Crystal  Symmetry  Case  Method  Result
YScCu2As4  P4mm  (102) slab, top layer Cu, then YAs and, on the other side, top layer As, then ScCu  r2SCAN  mean E_surf 0.90 J/m2; mean tensile surface stress averaged over in-plane directions 0.7 N/m
NbV2O7  Pa-3  (111) slab, top layer 3 O, then V and, on the other side, top layer 3 O, then 3 O and 3 V  r2SCAN  mean E_surf 0.80 J/m2; mean tensile surface stress averaged over in-plane directions 0.4 N/m
InAl4Sb5  Imm2  (010) slab, top layer AlSb, then AlSb, AlSb and InSb and, on the other side, top layer AlSb, then InSb  r2SCAN+rVV10  mean E_surf 0.75 J/m2; unoccupied surface-state depth (E_c − E_ss) 0.52 eV; mean tensile surface stress averaged over in-plane directions 0.5 N/m
A15 niobium-three-tin  -  (100) slab, top layer Nb, then Nb2Sn and, on the other side, top layer Nb2Sn, then Nb  r2SCAN  mean E_surf 2.10 J/m2; mean tensile surface stress averaged over in-plane directions 2.6 N/m
ZrMn6Sn6  P6/mmm  (10-10) slab, top layer a half layer of Sn, then 4 Mn and, on the other side, top layer a half layer of Sn, then ZrMn2Sn2  r2SCAN  mean E_surf 1.09 J/m2; mean tensile surface stress averaged over in-plane directions 0.9 N/m
Ga8SbAs7  F-43m  (110) surface, ending in Ga4As4 over Ga4SbAs3 and, on the other side, ending in Ga4SbAs3 over Ga4As4  r2SCAN  mean E_surf 0.66 J/m2; mean tensile surface stress averaged over in-plane directions 0.6 N/m
tetragonal Nb5Ge3  -  (001) slab, top layer NbGe2, then 2 Nb and, on the other side, top layer 2 Nb, then Ge  r2SCAN  mean E_surf 2.58 J/m2; mean tensile surface stress averaged over in-plane directions 1.9 N/m
La4Ti3O12  R-3  (01-12) slab, top layer O, then Ti and, on the other side, top layer TiO, then O  r2SCAN  mean E_surf 1.18 J/m2; energy of filled surface states above the top of the valence band 0.12 eV; mean tensile surface stress averaged over in-plane directions 0.3 N/m
La9Ru4In5  I4/mmm  (101) slab, top layer La, then In and, on the other side, top layer Ru, then 2 La  r2SCAN  mean E_surf 0.87 J/m2; mean tensile surface stress averaged over in-plane directions 0.8 N/m
BaRh2GeP  I4mm  (001) surface, ending in half a plane of Ba over P and, on the other side, ending in half a plane of Ba over Ge  r2SCAN  mean E_surf 0.72 J/m2; mean tensile surface stress averaged over in-plane directions 0.6 N/m
ThNi2B2C  I4/mmm  (001) slab, top layer B, then 2 Ni and, on the other side, top layer ThC, then B  r2SCAN  mean E_surf 1.89 J/m2; mean tensile surface stress averaged over in-plane directions 1.4 N/m
YMnRuSi2  I-4m2  (103) slab, top layer Mn, then Si and, on the other side, top layer Ru, then Si  r2SCAN  mean E_surf 1.79 J/m2; mean tensile surface stress averaged over in-plane directions 0.7 N/m